Simulation summary

C₁₁H₁₈O₄ in P2₁, No. 4 | r2SCAN+rVV10 shifted to the HSE06 gap | RI (long-wavelength limit): 1.59 | ε∞: 2.54 | RI at 589 nm: 1.61 | Δn(λ → ∞): 0.038 | optical anisotropy Δn (589 nm): 0.039 | reciprocal dispersive power: 59
Rh-Sn compound Rh₂Sn₃ in P6₃/mmc, No. 194 | DFT (r2SCAN) | density of states at the Fermi level: 0.33 per eV per atom
Zr-Au compound ZrAu in P4/nmm, No. 129 | DFT (r2SCAN) | imaginary part of the interband dielectric function at 3 eV: 16 | imaginary part of the interband dielectric function at 5 eV: 9.6
La₂AlN₃ (lanthanum aluminum nitride) in C2/c, No. 15 | DFT (r2SCAN) | conduction-band effective mass: 1.30 m_e
Fe3GaAl in R-3m | DFT (r2SCAN) | bandwidth of hyperbolic dispersion: 0.00 eV | mean imaginary dielectric constant ε₂ due to interband transitions at wavelengths of 800 to 2500 nm: 35
Fe-Pt-Cu compound FePtCu₂ in I4/mmm, No. 139 | DFT (r2SCAN) | μ_Fe: 3.27 μ_B | μ_Pt: 0.28 μ_B | μ_Cu: 0.07 μ_B
Hf-Zr-Zn compound HfZr₃Zn₄ in P4/mmm, No. 123 | DFT (r2SCAN) | average Bader volume per Hf atom: 16.7 Å3 | average Bader volume per Zr atom: 16.8 Å3 | average Bader volume per Zn atom: 19.5 Å3
BaPd₈As₄ (barium palladium arsenide) in I4/m, No. 87 | DFT (r2SCAN) | heat of formation: -0.57 eV/atom